Calculated properties

With PBE, we obtain for Cr replacing Si in sillimanite (Al2SiO5) (substitution level 1/4) a total magnetic moment per cell of 2 μ_B and a largest local magnetic moment (spin contribution) of 1.778 μ_B.
With PBEsol, we obtain for ordered Sn0.5Ge0.5O2 (space group #109) (remark: doubtful) a static relative permittivity of 16.4.
Calculations on a neutral Ta vacancy (6-fold site) in LaAlTa2O8 (space group C2) (36-atom cell) with r2SCAN yield an avg. 1NN radial relaxation around the defect (+ outward, − inward) of 0.664 Å and a max. displacement of host atoms of 1.614 Å.
With PBEsol, we obtain for Bi replacing S in rock salt CdS (space group #225) (substitution level 1/16) an a of 5.444 Å, an average distance from the dopant site to its 6 nearest neighbors of 2.874 Å and a ΔV_atom/V_atom of 2.969 %.
With PBE, we obtain for a neutral In vacancy (site 4 of 4) in In4AsPO10 (space group #1) (32-atom host supercell) an avg. 1NN radial relaxation around the defect (+ outward, − inward) of 0.103 Å and a max. displacement of host atoms of 1.123 Å.
Calculations on W5Mo2 (001) (space group #12) (film thickness 15.8 Å) with PET-OMat-S (machine-learned potential) yield a surface energy per unit area of 3.22 J/m2.
Calculations on YRe2SiC (space group Cmcm) with PW91 yield a formation energy from the elements of -0.49 eV/atom.
With RPBE, we obtain for TiN (001) (film thickness 16.8 Å) (remark: doubtful: it includes the strain energy of another functional's geometry) a surface energy per unit area of 0.86 J/m2.